Calculated properties

* Ra₂Ga₂Se₅ (Pbca, orthorhombic): HSE theoretical smallest direct gap 2.56 eV
* Mg₆Hf₁₃N₁₉ (R3̄, rhombohedral): r²SCAN shear modulus μ 169 GPa, Young modulus 409 GPa
* ZnMn3Sc8O16 (P-4m2), (110) surface: r²SCAN ionisation energy 4.12 eV
* Tm₄MgC₂S₂Br₂ (P3̄m1, trigonal): r²SCAN+rVV10 enthalpy of formation -1.63 eV per atom